crystal, space group, functional, result
(010) Na2MgSiO4 surface, "Pc, #7", r2SCAN meta-GGA, surface energy γ 0.89 J m-2
Li2Ga3SbO8, "P4_332, #212", r2SCAN meta-GGA, compression modulus 137 GPa
BaV4O9, P2/c, HSE06 hybrid DFT, formation energy -2.75 eV per atom
Y8CN3, R-3m, r2SCAN meta-GGA, compression modulus 75 GPa